RbNCO (space group R3m) / PBE0 / volume 24 Å³/atom